Calculated properties

With harmonic transition-state theory on optB88-vdW//rev-vdW-DF2, we obtain for the dissociation step *CHOH → *CH + *OH on the (111) facet of Ir (remark: the same calculation in rev-vdW-DF2 missed its lab check on barriers) a log10 of the forward rate constant in s⁻¹ at 200 °C of 6.3, a log10 of the forward rate constant in s⁻¹ at 300 °C of 7.3, a log10 of the forward rate constant in s⁻¹ at 400 °C of 8.1 and a common logarithm of the rate constant of the back reaction in s⁻¹ per site, at 300 °C and unit coverages of 5.5.
Calculations on aqueous [VO2(OH)2]⁻ (tetrahedral, singlet) with B3LYP-D4/C-PCM with no outer waters yield a d(O–H) of the most positively charged hydrogen of 0.971 angstrom, a zero-point energy of 84.0 kJ/mol and a coordination number of the V center of 4.
With r²SCAN+rVV10//rev-vdW-DF2, we obtain for the reaction SiI2CH3* → CH3* + SiI2* on Si-terminated C54-TiSi2(111) (remark: not checked against measurements) an energy change of the surface reaction, each species adsorbed on its own of 0.30 eV.
Calculations on a Zn atom (neighbours O at 1.94, 2.01, 2.05 and 2.11 Å; H at 1.73 Å; nearest metal Zn at 2.84 Å; 1.73 Å from the defect) at interstitial H (charge 0; as H on metal; nearest metals Zn at 1.7 Å, Zn at 1.8 Å, Zn at 3.0 Å, Zn at 3.2 Å and Zn at 3.3 Å) in amorphous Ga-Zn oxide (Ga:Zn = 1:5) with r²SCAN (remark: a learned potential made the glass; the isotropic part lacks core polarization; this form is never the stable one in HSE06) yield an isotropic ⁶⁷Zn hyperfine coupling constant of -26.2 MHz, a ⁶⁷Zn hyperfine coupling A_xx (smallest-magnitude principal value) of -11.8 MHz, a ⁶⁷Zn HFC tensor principal value of intermediate magnitude of -22.6 MHz and a ⁶⁷Zn hyperfine tensor eigenvalue of greatest magnitude of -44.3 MHz.
With RPBE, we obtain for an isolated Ru adatom on W(211) (remark: the same calculation in r2SCAN+rVV10 missed its lab check on barriers) an adatom migration barrier for hopping in the most favourable direction of 0.666 eV, a hopping diffusion barrier along the second easiest direction of 1.631 eV and an activation energy for adatom exchange with a surface atom of 1.798 eV.
Calculations on the sixth intermediate in the aqueous cleavage of the Si-N bond of SiF3-NHSiH3 (a cluster model of silicon nitride) by water (helped by H2PO4⁻) (3 further explicit waters, etchant at 1 mol/L, associative path; at this point: adduct) with B3LYP-D4/C-PCM yield a Si–N(leaving group) distance of 1.978 angstrom.
Calculations on a C substitutional on Hf in monoclinic hafnium dioxide (P2₁/c) (neutral, off-site C, vacancy–interstitial-like, directionally averaged) with r²SCAN + T-matrix and Boltzmann transport (remark: this method missed its lab check; the host's anharmonic force constants fit less well than usual) yield a number density of defects degrading the 300 K lattice thermal conductivity by 10% of 2.4e+19 cm⁻³ and a number density of defects degrading the 300 K lattice thermal conductivity by 50% of 3.5e+20 cm⁻³.
With harmonic transition-state theory on rev-vdW-DF2, we obtain for the reaction Cl2* → 2 Cl* on Si-terminated NiSi2(111) (remark: this method missed its lab check on barriers; no saddle, as the path falls straight to the products; a reactant or product has no intact minimum) a common logarithm of the rate constant of the back reaction in s⁻¹ per site, at 300 °C and unit coverages of -18.7.
With r²SCAN, we obtain for a Zn atom (bonded to 4 O; 3.79 Å from the defect) at interstitial H (charge -1; as a hydroxyl; nearest metals Zn at 2.5 Å, Zn at 2.5 Å, Zn at 3.2 Å, Ga at 3.6 Å and In at 3.6 Å) in a-InGaZnO₄ (low density, 4.75 g/cc) (remark: not checked against measurements; a learned potential made the glass; metals trap two of the electrons, and in HSE06 such forms are almost never as stable as charge +1; without the cell's charged background, about 0.2 eV higher per unit of positive charge; with the core hole its sign may differ) an initial-state ΔBE(Zn 1s) vs. the Zn mean in the defect-free film of 0.52 eV and an initial-state Zn 1s core-level binding energy shift relative to the same atom in the defect-free structure of -0.01 eV.
With r²SCAN+rVV10, we obtain for an O atom (bonded to C and Al) of intact adsorbed Al(OiPr)3 on α-cristobalite SiO₂(101) surface with 4.9 single silanol groups per nm² (0.61 nm⁻² coverage) a d(O–C) of 1.41 angstrom, a d(O–Al) of 1.70 angstrom and a vertical distance above the highest heavy atom of the adsorbate-free surface of 2.8 angstrom.
Calculations on GaN (P63mc) (wurtzite structure, in shear on (11-20) along [0001], other stresses relaxed) with r²SCAN (remark: past the first instability in r2SCAN) yield a stored elastic energy under 35% shear deformation of 393.3 meV/atom, a stored elastic energy under 36.8% shear deformation of 428.2 meV/atom, a stored elastic energy under 38.5% shear deformation of 460.4 meV/atom and a stored elastic energy under 39.4% shear deformation of 475.9 meV/atom.
With r²SCAN, we obtain for an In atom (bonded to 6 O; 3.96 Å from the defect) at an O vacancy holding one H (charge +1; as H on metal; the missing O was bonded to 2 In and 2 Ga; nearest metals Ga at 1.8 Å, Ga at 2.0 Å, In at 2.3 Å, In at 2.4 Å and Ga at 3.4 Å) in amorphous In-Ga-Zn oxide (In:Ga:Zn = 4:1:1) (remark: not checked against measurements; a learned potential made the glass; without the cell's charged background, about 0.2 eV higher per unit of positive charge; with the core hole its sign may differ) an initial-state ΔBE(In 1s) vs. the In mean in the defect-free film of -0.20 eV and an initial-state In 1s core-level binding energy shift relative to the same atom in the defect-free structure of 0.14 eV.
Calculations on gaseous FeCpCl (name: chloro(cyclopentadienyl)iron) with ωB97X-D3(BJ) yield a zero-point vibrational energy (ZPVE) of 2.307 eV.
With BEEF-vdW on rescaled rev-vdW-DF2 geometries, we obtain for Si in place of one Co atom 1.9 Å below the Co/Si-terminated CoSi2(110) surface (remark: the same calculation in rev-vdW-DF2 missed its lab check on pure metals; metastable, as a structure with a displaced host atom lies lower) an incorporation energy of Si in place of Co with respect to crystalline Si and ferromagnetic crystalline Co of 1.72 eV and a segregation energy ΔE_seg referenced to a like site 3.8 Å beneath the surface (negative values favour this site) of -0.15 eV.
Calculations on interstitial H in diamond-cubic Ge (Fd-3m) (net spin 1 μB at charge 0 and 0 μB at charge -1, in a metastable form at charge 0) with HISS (remark: one charge is never the lowest (negative U)) yield a total mass-weighted distortion ΔQ (0/-1) of 2.47 amu^½ Å and a largest atomic displacement between the 0 and -1 charge states of 0.23 angstrom.
With rev-vdW-DF2//r²SCAN+rVV10, we obtain for the reaction P (adatom) + Ge (top layer) → P (top layer) + Ge (adatom) (an adatom's exchange into the top layer) on clean Si(001)-(2×1) capped with a single atomic layer of Ge (surface supercell of 2.36 nm²) (remark: not checked against measurements) an E_act of 0.54 eV and an activation energy of the reverse reaction of 0.97 eV.
With r²SCAN-D4//ωB97X-D3(BJ), we obtain for gaseous BCl2(NSi2H6) (name: dichloro(disilylamino)borane) (remark: not checked against measurements; the ion is at best metastable) an adiabatic electron affinity EA_ad of 0.25 eV and a VDE (anion) of 1.93 eV.
With CCSD(T)//ωB97X-D3(BJ), we obtain for the gas-phase dissociative electron attachment e⁻ + SeF4 → SeF3 + F⁻ (remark: not checked against measurements) a thermochemical threshold at 0 K of 0.64 eV.
Calculations on the gas-phase dissociative ionization e⁻ + Sr(allyl) → Sr⁺ + allyl + 2 e⁻ with PBE0-D3(BJ)//ωB97X-D3(BJ) (remark: not checked against measurements) yield a thermochemical threshold at 0 K of 7.25 eV.
With r²SCAN-D4//PBE0-D3(BJ), we obtain for the gas-phase reaction Ni(CO)3(thf) → Ni(CO)3 + THF (thf: tetrahydrofuran) (remark: this method missed its lab check) a bond dissociation enthalpy, ΔH_298 of 53.6 kJ/mol.
With r²SCAN+rVV10, we obtain for a shorted capacitor of polar (Pca21) Hf0.5Zr0.5O2 (001) between Mo(110) electrodes (8 cation planes thick, ordered alloy, bcc Mo strained to fit the film, abrupt single-domain model, polarization counted from cubic fluorite, polarized from bottom to top, with one O vacancy between cation planes 2 and 3 from the bottom, on a site that is fourfold in the bulk, one per 79 Å², neutral cell) (remark: not checked against measurements) an uncorrected vacancy formation energy referenced to O₂ at 0 K of 6.43 eV, an excess Bader electron count due to the defect, summed over the bottom electrode's own atoms of 0.03 and a number of electrons accepted from the defect by the atoms of the top electrode itself, from Bader charge analysis of 0.01.
Calculations on polar o-Hf₀.₅Zr₀.₅O₂ with 6.25% of the cations replaced by Ge (ε = -1% (biaxial), (111) film, Hf₁₅Zr₁₅Ge₂O₆₄ SQS supercell, uniform P reversal, spacer and polar layers trading places) with r²SCAN+rVV10 yield a volume per cation site (TS) of 33.26 Å3 and a calculated E_g (at the transition state) of 4.65 eV.
Calculations on the gas-phase reaction CH3N(CH3)CH2CHCH2 → CH3N(CH3)CHCHCH2 + H with a collision-limit estimate on r²SCAN-D4//PBE0-D3(BJ) with Lindemann falloff (remark: not checked against measurements) yield a log10 of the upper limit to the rate constant in s⁻¹ at 300 °C in 100 Pa of N₂ of -9.6.
Calculations on gaseous Mo(dmae) (name: (2-dimethylaminoethoxo)molybdenum) with ωB97M-V//ωB97X-D3(BJ) (remark: not checked against measurements; a ground state's spin is unsure) yield an AEA with rearrangement upon electron attachment of 0.50 eV and a vertical photodetachment energy of the anion in its rearranged form of 0.89 eV.